Calculated properties

[HSEsol] AuAl (Pnma, orthorhombic), Tl_Al defect, with 6.25% thallium: density of states within about 0.4 eV of the Fermi energy = 0.200 states/eV per atom